Calculated properties

Formula & Symmetry & Case & Functional & Result & measured \\
\hline
Sr2HfO4 (strontium hafnium oxide) & Pbca & (001) surface & DFT-r2SCAN & surface energy 0.82 J/m² & - \\
perovskite YTiO3 & - & - & DFT-HSE06 & computed band gap 2.08 eV & band gap 1.0 eV (orthorhombic perovskite, Mott gap) \\
Ni9Si (nickel silicide) & Cmmm & (010) surface & DFT-r2SCAN & surface energy 2.35 J/m² & - \\
HfMoSi2 & Pbam & - & DFT-r2SCAN & volume 15.9 Å³ per atom & - \\
SrRuGe (strontium ruthenium germanide) & P4/nmm & - & r²SCAN+rVV10 & energy of the cheapest swap of two unlike atoms 3.61 eV & - \\
HfCu4Al8 intermetallic & I4/mmm & - & DFT-r2SCAN & net magnetic moment 0.00 μB per atom & - \\
La31SnO32Se8S16 & Cm & - & DFT-r2SCAN & computed band gap 1.79 eV & - \\
Cs2Rb3Sr2Ta2O8F3 & P-1 & - & DD-RSH-CAM with spin-orbit coupling & computed excess of the least direct gap over the band gap by DD-RSH-CAM 0.00 eV & - \\
KCuZrTe3 & Cmcm & - & r²SCAN+rVV10 & formation energy -0.95 eV per atom & - \\
BaNiO2 & Pnma & - & DFT-HSE06 & computed least direct gap 3.17 eV; computed band gap with spin-orbit coupling 3.11 eV & - \\
ScBe4C2N & R3m & neutral N vacancy & DFT-r2SCAN & change of the net moment by a vacancy 0.00 μB & - \\
Cu6PtO8 (copper platinum oxide) & Immm & - & DFT-r2SCAN & shear modulus 32 GPa; Young's modulus 88 GPa & - \\
anatase TiO2 & I41/amd & (101) surface, on: anion & r²SCAN+U & adsorption energy of H on an anion 0.14 eV & - \\
V2O5 (vanadium oxide) & Pnma & - & r²SCAN+U+rVV10 & net magnetic moment 0.00 μB per atom & - \\
La7PdTa7MoO32 & P1 & (100) surface & DFT-r2SCAN & surface energy 0.89 J/m² & - \\
spinel Mg2GeO4 & - & - & DFT-HSE06 & computed least direct gap 5.22 eV & Mg2GeO4 (spinel, Fd-3m): optical gap 5.1 eV (film, spectroscopic ellipsometry) \\